| formula | system | method | remark | result |
|---|---|---|---|---|
| Si-site vacancy in the interface region of Al2O3 on a 4H-SiC(0001) substrate | site bound to 4 C in 4H-SiC, 4.0 Å from interface 2, where its (000-1) carbon face meets Al2O3 | HSE06 | one site in one model; a metastable level; the defect moves or rebonds away from this site; includes a wider rearrangement of the stack; involves a charge that breaks a bond of the interface's own; this method missed its lab check | ε(+1/0) − E_VBM, 4H-SiC 1.55 eV; E_CBM − ε(+1/0) in 4H-SiC 1.59 eV; E_t − E_v (+1/0), a-Al2O3 4.07 eV; (+1/0) charge transition level below the CBM of amorphous Al2O3 1.36 eV |
| N2H4* → NH2NH* + H* on Ru(0001) at an hfac precoverage of 1.3 nm⁻² | 1.59 nm² cell, hfac: hexafluoroacetylacetonate | RPBE//rev-vdW-DF2 | not checked against measurements | Δ_rE for separately adsorbed species -0.35 eV |